formula & space group & case & method & remark & result \\
\hline
orthorhombic ScIn$_2$AlN$_4$ & Amm2, #38 & at 8 GPa & HSE & - & calculated band gap 2.55 eV \\
trigonal GaBP$_2$ & P3m1, #156 & - & PET-OMat-S (machine-learned potential) & - & V/N 16.0 A^3/atom \\
tetragonal Mg$_2$Zn$_3$O$_5$ & I4/mmm, #139 & +3% (001) biaxial strain & r²SCAN & doubtful: two programs disagree under PBEsol & directionally averaged lattice thermal conductivity κ$_L$ at 300 K 8.554 W m⁻¹ K⁻¹; κ$_L$ perpendicular to c at 300 K 8.640 W m⁻¹ K⁻¹; average lattice thermal conductivity of the isotopically pure crystal at 300 K 8.620 W m⁻¹ K⁻¹ \\
tetragonal BaPtZnAl$_2$ & I4mm, #107 & - & HSEsol+SOC & - & V/N 21.4 A^3/atom \\
orthorhombic Al$_2$PNbO$_8$ & Cmmm, #65 & - & RPA@r2SCAN & - & formation enthalpy -2.71 eV per atom \\
In3Ga3Al2As8 & R3m & - & PET-OMAD-S (machine-learned potential) & - & bulk modulus 59 GPa \\
monoclinic V$_2$S$_5$ (vanadium pentasulfide) & P2$_1$/m, #11 & +1% (001) biaxial strain & r2SCAN+D3(BJ) & - & strain energy E$_s$ 1.354 meV/atom; mean biaxial stress (tension positive) 1.056 GPa \\
cubic GaAl$_3$N$_4$ & P$\bar{4}$3m, #215 & - & PET-OMat-S (machine-learned potential) & - & directionally averaged lattice thermal conductivity κ$_L$ at 300 K 103.7 W m⁻¹ K⁻¹; average lattice thermal conductivity of the isotopically pure crystal at 300 K 109.2 W m⁻¹ K⁻¹ \\
rhombohedral BaSb$_2$B$_2$O$_7$ & R32, #155 & - & mTASK & - & calculated lowest direct bandgap 4.098 eV \\
monoclinic Rb$_5$HBr$_3$F & Cm, #8 & - & GGA-PBEsol & - & hole effective mass m$_h$* harmonically averaged over directions 6.511 mₑ; Hill-averaged shear modulus G$_H$ 6.67 GPa; aggregate Young's modulus Y (VRH) 17.01 GPa; Poisson's ratio ν$_H$ in the Hill approximation 0.276; longitudinal acoustic velocity (polycrystalline average) 2.526 km/s \\
rhombohedral SrClBr & R$\bar{3}$m, #166 & +0.5% (11$\bar{2}$0) biaxial strain & GGA-PBEsol & - & V/N 30.2 A^3/atom \\
tetragonal TiSiC$_2$ & P$\bar{4}$m2, #115 & at 5 GPa & GGA-PBEsol & doubtful: two programs disagree under PBEsol & c-axis lattice thermal conductivity at 300 K 42.30 W m⁻¹ K⁻¹ \\
trigonal Al$_3$BP$_3$Sb & P3m1, #156 & - & r²SCAN & without LO-TO splitting & highest optical phonon frequency at Γ 567 1/cm \\
rhombohedral SbAsBi$_6$ & R3m, #160 & - & PET-OMAD-S (machine-learned potential) & - & bulk modulus 35 GPa \\
hexagonal ZrS$_2$ (zirconium disulfide) & P6$_3$mc, #186 & -1.5% (0001) biaxial strain & HSE06+D3 & - & (0001) out-of-plane strain 0.698 % \\
rhombohedral InAu$_2$Sb & R$\bar{3}$m, #166 & - & r²SCAN & - & unit cell dimension a 4.183 Å; lattice constant c 18.11 Å; volumetric mass density 11.45 g/cc; mean NN distance 2.846 Å; shortest center-to-vertex distance in the Sb coordination polyhedron 2.851 Å; longest Sb bond length in the first coordination shell 2.851 Å \\